alpha-Al$_{2}$O$_{3}$, Cu$_{i}$–Ca$_{Al}$ complex, charge -1, spin 1/2, about C3 symmetry, nucleus: Cu with 6 O at 2.10 to 2.24 Å and 1 Al at 2.14 Å, part of the defect, 2.14 Å from the atom with the most spin; DD-PBE0 on HSE06 geometries (remark: not checked against measurements; this charge is never the stable one); e²Qq/h for ⁶³Cu -11.5 MHz
α-quartz SiO2 (P3221), Mg on Si's site next to interstitial Cu, charge +2, spin 3/2, about C1 symmetry, nucleus: Cu with 3 O at 1.85 to 1.94 Å, part of the defect, 3.95 Å from the atom with the most spin; DFT-HSE06 (remark: not checked against measurements); e²Qq/h for ⁶³Cu 81.8 MHz; electric field gradient asymmetry parameter 0.33